DFT results

1. Ru at the Σ = 17 (410)[001] symmetric tilt boundary in face-centered cubic Cu, substituting for Cu, 1.26 solute atoms per nm²: LDA + Landauer transport (remark: the same calculation in r2SCAN missed its lab check on pure metals' clean boundaries; what a magnetic solute adds depends strongly on the functional; the functionals differ on the solute's moment; may not be converged; its magnetic state is unsure) RA_doped − RA_clean 0.176 fΩ m², specific resistance 0.301 fΩ m², electron reflection coefficient R (mean) 25.5 %, G/A (Landauer) 0.8486 ×10¹⁵ S/m²
2. S at the (11-23)[1-100] symmetric tilt grain boundary in hcp Ru, substituting for Ru, 3.63 solute atoms per nm²: PBEsol + Landauer transport (remark: the same calculation in r2SCAN missed its lab check on pure metals' clean boundaries; the solute changed the boundary's structure; may not be converged) RA_doped − RA_clean 0.233 fΩ m², specific resistance 0.881 fΩ m², electron reflection coefficient R (mean) 60.4 %, G/A (Landauer) 0.6857 ×10¹⁵ S/m²
3. Cl at the Σ3 (112)[1-10] symmetric tilt grain boundary (coherent twin) in bcc W, substituting for W, 1.36 solute atoms per nm²: r²SCAN + Landauer transport (remark: this method missed its lab check on pure metals' clean boundaries; may not be converged) RA_doped − RA_clean 0.275 fΩ m², specific resistance 1.27 fΩ m², electron reflection coefficient R (mean) 51.6 %, G/A (Landauer) 0.4060 ×10¹⁵ S/m²
4. substitutional Zn on Al sites at the Σ5 (310)[001] STGB in L1₂ Al3Sc, 0.95 solute atoms per nm²: LAK + Landauer transport (remark: the same calculation in r2SCAN missed its lab check on pure metals' clean boundaries; may not be converged) RA_doped − RA_clean 0.010 fΩ m², specific resistance 1.82 fΩ m², electron reflection coefficient R (mean) 51.2 %, G/A (Landauer) 0.2815 ×10¹⁵ S/m²
5. Mn at the Σ3(111)[1-10] coherent twin boundary in fcc Ir, substituting for Ir, 3.12 solute atoms per nm²: PBEsol + Landauer transport (remark: the same calculation in r2SCAN missed its lab check on pure metals' clean boundaries; what a magnetic solute adds depends strongly on the functional; may not be converged) RA_doped − RA_clean 0.151 fΩ m², specific resistance 0.248 fΩ m², electron reflection coefficient R (mean) 32.2 %, G/A (Landauer) 1.298 ×10¹⁵ S/m²
6. Mg-doped Σ3 (110) twist grain boundary of bcc Mo, substituting for Mo, 4.75 solute atoms per nm²: r²SCAN + Landauer transport (remark: this method missed its lab check on pure metals' clean boundaries; the solute hardly binds there; the solute's site lies off the boundary plane; may not be converged) RA_doped − RA_clean 0.446 fΩ m², specific resistance 1.21 fΩ m², electron reflection coefficient R (mean) 58.3 %, G/A (Landauer) 0.4829 ×10¹⁵ S/m²
7. Ag at the Σ9 (221)[1-10] symmetric tilt grain boundary in fcc Rh, substituting for Rh, 2.31 solute atoms per nm²: LAK + Landauer transport (remark: the same calculation in r2SCAN missed its lab check on pure metals' clean boundaries; may not be converged) RA_doped − RA_clean 0.057 fΩ m², specific resistance 0.453 fΩ m², electron reflection coefficient R (mean) 50.8 %, G/A (Landauer) 1.120 ×10¹⁵ S/m²